Formula & Symmetry & Method & Arithmetic mean of the Voigt and Reuss shear moduli [GPa] & VRH-averaged elastic modulus E [GPa] & Elastic tensor component C11 [GPa] & Elastic tensor component C12 [GPa] & Elastic tensor component C13 [GPa] & Elastic tensor component C33 [GPa] \\
\hline
Ga3NP2 & P3m1 & revPBE & 49.25 & 124.0 & 147.2 & 56.16 & 42.91 & 193.8 \\